Simulation summary

Formula; Symmetry; System; Functional; Result
CuAu-ordered Ga0.5Al0.5As; -; Rh incorporated on the Ga sublattice, chemically ordered alloy; DD-RSH-CAM; "dNN(Rh–As) at q = -1 2.45 angstrom; Rh dopant offset from the lattice site at q = -1 0.02 angstrom; dNN(Rh–As) at q = -2 2.44 angstrom; Rh dopant offset from the lattice site at q = -2 0.15 angstrom"
zinc-blende InAs; F-43m; Rh on In's site; DD-RSH-CAM; "dNN(Rh–As) at q = 0 2.38 angstrom; Rh dopant offset from the lattice site at q = 0 0.21 angstrom"